fluorine-passivated Si(100)-2×1 surface with one fluorine atom on each dimer atom, etch step (*Si)CF3 → *SiF + CF2(g) (CF2 leaving; once the site has reacted with 2 F2; C in place of the reacting Si atom), in-plane cell area of 1.18 nm²
functional: r2SCAN+rVV10
remark: this method missed its lab check on barriers; a lower path may exist; may include the relief of strain in an etched pit; other bonds change too; the saddle covers only part of the step
energy barrier for the reverse reaction, starting from an intermediate: 1.24 eV

Si0.5Ge0.5(100)-(2×1), with one Cl on each dimer atom, etch step (*Si)SiCl3 + Cl(g) → *Si• + SiCl4(g) (Cl• breaking the last Si-Si back bond; once the site has reacted with 2 Cl2), cell area 1.22 nm²
functional: HSE06-D3(BJ)//r2SCAN+rVV10
remark: this method missed its lab check on barriers; includes the strain of a crowded layer; one random arrangement of the alloy; other bonds change too; semilocal DFT tends to lower or remove radicals' barriers
backward barrier from the adsorbed product state: 4.67 eV

amorphous SiO2 with a surface OH concentration of 4.1 × 10¹⁴ cm⁻², etch step (*O)3Si(OH) + HCl(g) + H2O(g) → (*O)3SiCl + H2O(g) + H2O(g) (HCl replacing OH, with H2O as the proton's relay), 1.45 nm² cell, Si site starting with 1.59, 1.61, 1.64 and 1.65 Å bonds to O
functional: rev-vdW-DF2//r2SCAN+rVV10
remark: r2SCAN+rVV10 missed its lab check on barriers; a higher saddle may lie on the way; one patch of a glass that a learned potential made; one site of one small amorphous model; the saddle covers only a later part of the step; the saddle covers only part of the step; the surface is metastable, as it has a lower form
backward barrier from the adsorbed product state: 0.15 eV